Calculations on Fe2Co3Au3 (Pmmm) with DFT (PBE) yield a total magnetic moment per atom of 1.36 μ_B/atom.
With DFT (PBEsol), we obtain for CaAgCoAs2 (I-4m2) (remark: not the ground state) a total magnetic moment per atom of 0.17 μ_B/atom.
With DFT (PBE), we obtain for Mn2Ni3Sb (P-3m1) a total magnetic moment per atom of 1.41 μ_B/atom.
With DFT (PBEsol), we obtain for NbFeCoSi (F-43m) (+3% uniaxial strain along [110]) a total magnetic moment per atom of 0.49 μ_B/atom.